Formula & System & Theory & Remark & Result \\
\hline
amorphous SiO2 with 4.1 OH per nm² & etch step (*O)2SiF2 + PF3(g) → (*O)SiF3 + *OPF2 (PF3 breaking the Si-O back bond; once the site has reacted with 1 HF), at the Si that starts bonded to F at 1.57, F at 1.58, O at 1.60 and O at 1.61 Å, whose 1.61 Å bond breaks, 1.45 nm² cell & rev-vdW-DF2//r²SCAN+rVV10 & r2SCAN+rVV10 missed its lab check on barriers; one patch of a glass that a learned potential made; one site of one small amorphous model; the surface is metastable, as it has a lower form & energy barrier from the adsorbed reactants to the transition state 1.89 eV; transition-state energy relative to the separated reactants 1.37 eV; reverse barrier height 1.60 eV; overall barrier height (largest energy of any state relative to any preceding state) 1.89 eV \\
(2×1) phase of Cl-covered Si(001) & reaction GeH2(g) + Cl* → GeH2Cl* (insertion in a surface bond) at a surface Si atom, 2.36 nm² cell & r²SCAN+rVV10 & not checked against measurements & activation barrier from the adsorbed state 0.03 eV; transition-state energy relative to the separated reactants -0.44 eV; activation energy of the reverse reaction 1.44 eV; energetic span δE, max(E$_{j}$ − E$_{i}$) with state j after state i 0.03 eV \\
β-Si$_{3}$N$_{4}$(0001) with 6.0 surface NH$_{2}$ and 6.0 surface NH species per square nanometre & reaction N-H* + Hf(OtBu)4 → N-Hf(OtBu)3* + tBuOH (first ligand exchange), 1.50 nm² cell & rev-vdW-DF2//r²SCAN+rVV10 & r2SCAN+rVV10 missed its lab check on barriers & activation barrier from the adsorbed state 0.99 eV; transition-state energy relative to the separated reactants 0.22 eV; activation energy of the reverse reaction starting from the adsorbed products 0.38 eV; energetic span of the reaction path, desorption included (largest rise from any state to a later one) 0.99 eV \\
(2×1) phase of H-covered Ge(001) & reaction H* + H* → H2(g) (recombinative desorption) at the two atoms of one dimer (Ge-H and Si-H), 2.56 nm² cell & HSE06-D3(BJ)//r²SCAN+rVV10 & r2SCAN+rVV10 missed its lab check on barriers; a higher saddle may lie on the way; other bonds change too; the surface rearranged as it relaxed & E$_{act}$ 2.22 eV; activation energy of the reverse reaction starting from the adsorbed products 0.56 eV \\